First-principles data

Q: What does TASK give for missing O atom near the interface of amorphous Al2O3 with amorphous InGa3Zn2O8 (d_int = 0.3 Å (in a-InGa3Zn2O8, from interface #1)) (remark: one site in one model; a metastable level in HSE06; the glass itself may hold the carrier; includes a wider rearrangement of the stack; a lower structure may be missing; the same calculation in HSE06 missed its lab check)?
A: The Fermi level above the amorphous InGa3Zn2O8 VBM at which charge states +2 and +1 have equal formation energy is 2.38 eV.